First-principles data

At the GGA-PBEsol level, a thin film exposing the (110) face of CoAl (t ≈ 8 Å, outermost Al atoms replaced with Ti) shows a mean distance to the closest neighbouring atom of 2.427 Å, a distance between the outermost atomic planes of 6.267 Å and a distance from a substituent to the closest unsubstituted atom of the slab of 2.461 Å.
According to LDA, a 2D sheet of ZrNBr (R-3m) (1-layer-thick film) has a calculated direct band gap of 1.982 eV.